DFT results

r2SCAN+rVV10 run on Sr-doped polar orthorhombic Hf0.5Zr0.5O2 (Pca2₁) with Sr on 6.25% of cation sites and charge-compensating vacancies on 3.12% of O sites, clamped to the polar phase's (001) plane at +2% biaxial strain, in its own lowest orientation, one quasi-random Hf15Zr15Sr2O62 cell finished: Q_Bader(Sr), mean = 1.60 e, Q_Bader(Hf), mean = 2.72 e, Q_Bader(Zr), mean = 2.68 e, Q_Bader(O), mean = -1.36 e